Simulation summary

Calculations on triclinic NiTa₂Cl₁₂ in P1̄ (under uniaxial strain of -2.4% in the [100] direction) with evGW0@r2SCAN yield a calculated band gap of 4.59 eV.